Calculated properties

Compound & Symmetry & System & Functional & Remark & Result \\
\hline
AlGa$_3$TeSe$_3$ & P3m1 & (0001) in-plane biaxial strain of +1.5% & r2SCAN+D3(BJ) & - & energy relative to the unstrained cell 3.928 meV/atom; mean in-plane stress, positive in tension 1.626 GPa \\
InAl2N2As & P3m1 & - & PET-OMAD-S (machine-learned potential) & - & volume 14.9 Å³/atom \\
BiNbO4 & Cmc21 & -2% uniaxial strain along [010] & PET-OMat-S (machine-learned potential) & - & energy relative to the unstrained cell 1.429 meV/atom; uniaxial stress, positive in tension -1.539 GPa \\
MoAl5 & R32 & - & HSE06 & - & lowest optical phonon at the zone centre (negative if imaginary) 171.9 cm⁻¹ \\
CuNpNO & P4/nmm & - & MACE-MPA-0 (machine-learned potential) & - & lowest optical phonon at the zone centre (negative if imaginary) -70.88 cm⁻¹ \\
Mn2Co4SiGe & P4/mmm & +1% biaxial strain in the (001) plane & r2SCAN & - & strain normal to the (001) plane -1.072 % \\
Ti2MoSiGe5 & C2 & - & rev-vdW-DF2 & - & density of states within about 0.2 eV of the Fermi level 0.321 states/eV per atom \\
HfAg$_3$NaTe$_4$ & P-43m & ε = +2.4% along [001], all other strain components zero & r2SCAN & - & mean electron mass 0.80 m_e \\
CdZnCo$_2$La$_2$ & P-3m1 & keeping the La$_2$Pd$_2$ZnCd lattice & PBEsol & - & density of states within about 0.4 eV of the Fermi level 1.250 states/eV per atom; spin polarisation near the Fermi level -13.81 %; largest spin moment on one atom 0.521 μB \\
CV$_2$ & P-3m1 & - & GW (G0W0@PBEsol) & - & density of states within about 0.2 eV of the Fermi level 0.361 states/eV per atom; mean Fermi velocity 2.298 10⁵ m/s \\
LaLuO3 & P3m1 & +0.75% uniaxial strain along [11-20] & PET-OMAD-S (machine-learned potential) & doubtful: it relaxed to a cell whose proportions differ from the given one's by over 8% & energy relative to the unstrained cell 0.558 meV/atom; uniaxial stress, positive in tension 2.011 GPa \\
Ag$_3$Pt & Pm-3m & - & EAM (force field) & - & shear modulus (Hill average) 44.20 GPa; Young's modulus (Hill average) 120.1 GPa; energy relative to the I4/mmm structure -5.95 meV/atom; Poisson's ratio (Hill average) 0.358; longitudinal speed of sound in a polycrystal 3.849 km/s; transverse speed of sound in a polycrystal 1.808 km/s \\
RbCd4P2As & R-3m & - & PET-OMat-S (machine-learned potential) & - & lowest optical phonon at the zone centre (negative if imaginary) 40.58 cm⁻¹ \\
AuSmO$_2$ & R-3m & - & PBEsol+SOC & - & density of states within about 0.2 eV of the Fermi level 1.276 states/eV per atom; largest spin moment on one atom 4.999 μB; largest orbital moment on one atom, in size 1.737 μB \\
W$_3$Ta$_2$ & I4/mmm & - & HSE06 & - & computed band gap 0.00 eV \\
Li$_4$OBr$_2$ & I4/mmm & +2% biaxial strain in (110), no Poisson relaxation & r2SCAN-L & doubtful: the differences between the cells may be largely numerical noise or rounding & energy relative to the unstrained cell 1.745 meV/atom \\